{"compound": "tetragonal MgCdZn2O4", "space_group": "P-42m", "method": "GGA-PBEsol", "remark": "doubtful", "average high-frequency dielectric constant": 5.044, "lattice thermal conductivity at 300 K, averaged over x, y and z [W m⁻¹ K⁻¹]": 15.07, "κ_L perpendicular to c at 300 K [W m⁻¹ K⁻¹]": 15.63, "lattice thermal conductivity parallel to c (300 K) [W m⁻¹ K⁻¹]": 13.93, "orientation-averaged phonon thermal conductivity at 300 K for isotopically pure material [W m⁻¹ K⁻¹]": 15.96, "n_avg (long-wavelength limit, mean over directions)": 2.246}
{"compound": "tetragonal CdMg4O5", "space_group": "I-4m2", "method": "r2SCAN+D4", "average high-frequency dielectric constant": 3.243, "n_avg (long-wavelength limit, mean over directions)": 1.801, "Δn (n_e − n_o)": -0.011}
{"compound": "rhombohedral RbBaSrTlI6", "space_group": "R3", "method": "GGA-PBEsol", "average high-frequency dielectric constant": 3.555, "n_avg (long-wavelength limit, mean over directions)": 1.885, "Δn (n_e − n_o)": -0.024}
{"compound": "triclinic Rb2In2SiGe3O12", "space_group": "P1", "method": "HLE16", "average high-frequency dielectric constant": 2.893, "n_avg (long-wavelength limit, mean over directions)": 1.701}
{"compound": "Be2C3", "space_group": "Pnnm", "system": "+3.6% uniaxial strain along [010], other dimensions held", "method": "AK13", "average high-frequency dielectric constant": 6.692, "n_avg (long-wavelength limit, mean over directions)": 2.587}
{"compound": "hexagonal InBr2I", "space_group": "P63/mmc", "method": "GGA-PBEsol", "remark": "doubtful", "average high-frequency dielectric constant": 4.716, "n_avg (long-wavelength limit, mean over directions)": 2.172}
{"compound": "rhombohedral Be2Zn3SSe4", "space_group": "R3m", "method": "r2SCAN+D3(BJ)", "average high-frequency dielectric constant": 5.850, "n_avg (long-wavelength limit, mean over directions)": 2.419, "Δn (n_e − n_o)": 0.015}
{"compound": "trigonal MgZn7O8", "space_group": "P3m1", "system": "under biaxial strain of +3% in the (0001) plane, other dimensions fixed", "method": "r2SCAN+D3(BJ)", "average high-frequency dielectric constant": 4.146, "n_avg (long-wavelength limit, mean over directions)": 2.036}